[r²SCAN] orthorhombic LaSnH (space group Cmcm): density = 6.72 g/cm³, energy above competing phases = -47 meV/atom, cohesive energy = 3.99 eV/atom, states at Fermi level = 0.22 per eV per atom
[r2SCAN+rVV10] monoclinic Pb4Bi2O7 (space group C2/m): density = 9.28 g/cm³, energy above competing phases = 28 meV/atom, cohesive energy = 4.15 eV/atom
[r²SCAN] tetragonal Ca2MgIn3 (space group P4/mmm): density = 4.75 g/cm³, energy above competing phases = 67 meV/atom, cohesive energy = 2.62 eV/atom, states at Fermi level = 0.43 per eV per atom
[r²SCAN] tetragonal Ba2HfSi2O8 (space group P4bm): density = 5.37 g/cm³, energy above competing phases = 26 meV/atom, cohesive energy = 6.62 eV/atom